{"compound": "NiAuSn4", "space_group": "P4/mmm", "method": "MACE-MPA-0 (machine-learned potential)", "elastic constant C44 [GPa]": 9.40, "Poisson's ratio (Hill average)": 0.395}
{"compound": "Zr4ZnIn", "space_group": "C2/m", "system": "(110) surface, 14.5 Å film", "method": "BEEF-vdW", "work function [eV]": 3.90}
{"compound": "ScNi2Sb", "space_group": "Fm-3m", "system": "(110) surface, 6.5 Å film", "method": "PBEsol", "work function [eV]": 3.99}
{"compound": "KCl2", "space_group": "C2/m", "system": "(010) surface, 6.5 Å film", "method": "HSE06", "surface energy [J/m²]": 0.27}